r2SCAN run on Ga4LaSr (Immm) finished: rigidity modulus = 47.1 GPa, E = 112 GPa, lateral contraction ratio ν = 0.19, D_calc = 5.67 g/cc, incompressibility K = 58.8 GPa, universal anisotropy index A^U = 0.15
r2SCAN+rVV10 run on TaFeTe2 (Cm) finished: rigidity modulus = 21.7 GPa, E = 56.2 GPa, lateral contraction ratio ν = 0.30, D_calc = 8.40 g/cc, incompressibility K = 32.3 GPa, universal anisotropy index A^U = 4.7
r2SCAN run on AuRhTaTi (P4mm) finished: rigidity modulus = 71.5 GPa, E = 190 GPa, lateral contraction ratio ν = 0.33, D_calc = 13.5 g/cc, incompressibility K = 189 GPa, universal anisotropy index A^U = 1.9
r2SCAN run on VFe2Te4 (C2/m) finished: rigidity modulus = 12.1 GPa, E = 30.8 GPa, lateral contraction ratio ν = 0.27, D_calc = 6.15 g/cc, incompressibility K = 16.7 GPa, universal anisotropy index A^U = 5.8
r2SCAN run on LaGaIrO6 (P-31c) finished: rigidity modulus = 51.1 GPa, E = 137 GPa, lateral contraction ratio ν = 0.34, D_calc = 6.91 g/cc, incompressibility K = 142 GPa, universal anisotropy index A^U = 0.92
r2SCAN+rVV10 run on Bi3Sn3Ca2 (P-62m) finished: rigidity modulus = 22.1 GPa, E = 56.1 GPa, lateral contraction ratio ν = 0.27, D_calc = 7.38 g/cc, incompressibility K = 40.2 GPa, universal anisotropy index A^U = 0.22
r2SCAN run on In5AuY6 (Cmmm) finished: rigidity modulus = 20.8 GPa, E = 56.6 GPa, lateral contraction ratio ν = 0.36, D_calc = 6.94 g/cc, incompressibility K = 66.3 GPa, universal anisotropy index A^U = 7.7
r2SCAN run on SnMg2Sc (P4/mmm) finished: rigidity modulus = 46.9 GPa, E = 112 GPa, lateral contraction ratio ν = 0.19, D_calc = 4.07 g/cc, incompressibility K = 60.7 GPa, universal anisotropy index A^U = 0.22
r2SCAN run on CrFe2PtN (P4/mmm) finished: rigidity modulus = 69.2 GPa, E = 184 GPa, lateral contraction ratio ν = 0.33, D_calc = 10.5 g/cc, incompressibility K = 182 GPa, universal anisotropy index A^U = 2.3
r2SCAN run on In4Pd2LaBa (Amm2) finished: rigidity modulus = 19.5 GPa, E = 52.3 GPa, lateral contraction ratio ν = 0.34, D_calc = 7.79 g/cc, incompressibility K = 48.4 GPa, universal anisotropy index A^U = 2.0
r2SCAN run on TlV5Se8 (Cm) finished: rigidity modulus = 31.5 GPa, E = 79.5 GPa, lateral contraction ratio ν = 0.26, D_calc = 6.08 g/cc, incompressibility K = 55.3 GPa, universal anisotropy index A^U = 0.42
r2SCAN run on Sn3NiLa (Cmmm) finished: rigidity modulus = 47.7 GPa, E = 119 GPa, lateral contraction ratio ν = 0.25, D_calc = 7.53 g/cc, incompressibility K = 76.9 GPa, universal anisotropy index A^U = 0.15
r2SCAN+rVV10 run on Y3LaSe4 (Pm-3m) finished: rigidity modulus = 35.2 GPa, E = 92.6 GPa, lateral contraction ratio ν = 0.32, D_calc = 6.03 g/cc, incompressibility K = 83.6 GPa, universal anisotropy index A^U = 4.9
r2SCAN run on YScRh2 (Fm-3m) finished: rigidity modulus = 42.1 GPa, E = 114 GPa, lateral contraction ratio ν = 0.35, D_calc = 7.72 g/cc, incompressibility K = 131 GPa, universal anisotropy index A^U = 0.00
r2SCAN run on Ga4PtRh3La2 (P-4m2) finished: rigidity modulus = 33.5 GPa, E = 92.5 GPa, lateral contraction ratio ν = 0.38, D_calc = 9.31 g/cc, incompressibility K = 127 GPa, universal anisotropy index A^U = 0.10
r2SCAN+rVV10 run on MnN4H8Cl2 (C2/m) finished: rigidity modulus = 14.6 GPa, E = 37.5 GPa, lateral contraction ratio ν = 0.28, D_calc = 2.19 g/cc, incompressibility K = 28.2 GPa, universal anisotropy index A^U = 0.63
r2SCAN run on Cu2CdSiTe2S2 (Fmm2) finished: rigidity modulus = 25.1 GPa, E = 66.3 GPa, lateral contraction ratio ν = 0.32, D_calc = 5.23 g/cc, incompressibility K = 62.5 GPa, universal anisotropy index A^U = 0.83
r2SCAN run on Hf5ZrN6 (C2/m) finished: rigidity modulus = 165 GPa, E = 413 GPa, lateral contraction ratio ν = 0.25, D_calc = 12.7 g/cc, incompressibility K = 278 GPa, universal anisotropy index A^U = 0.49
r2SCAN run on ZnAu3La4 (Pmm2) finished: rigidity modulus = 14.9 GPa, E = 41.3 GPa, lateral contraction ratio ν = 0.39, D_calc = 9.08 g/cc, incompressibility K = 62.2 GPa, universal anisotropy index A^U = 3.5
r2SCAN run on AlCd2AgO4 (I-42m) finished: rigidity modulus = 21.0 GPa, E = 59.2 GPa, lateral contraction ratio ν = 0.41, D_calc = 6.14 g/cc, incompressibility K = 108 GPa, universal anisotropy index A^U = 1.5
r2SCAN run on SnAu3Ba4 (Pmm2) finished: rigidity modulus = 12.0 GPa, E = 32.0 GPa, lateral contraction ratio ν = 0.33, D_calc = 7.40 g/cc, incompressibility K = 32.2 GPa, universal anisotropy index A^U = 0.59
r2SCAN run on YFe4Al (F-43m) finished: rigidity modulus = 44.7 GPa, E = 113 GPa, lateral contraction ratio ν = 0.27, D_calc = 6.26 g/cc, incompressibility K = 81.2 GPa, universal anisotropy index A^U = 0.81
r2SCAN run on In2Zn4Zr3 (C2/m) finished: rigidity modulus = 71.7 GPa, E = 176 GPa, lateral contraction ratio ν = 0.23, D_calc = 7.56 g/cc, incompressibility K = 107 GPa, universal anisotropy index A^U = 0.16
r2SCAN run on MgPd6Bi (P4/mmm) finished: rigidity modulus = 43.2 GPa, E = 118 GPa, lateral contraction ratio ν = 0.36, D_calc = 11.2 g/cc, incompressibility K = 145 GPa, universal anisotropy index A^U = 1.5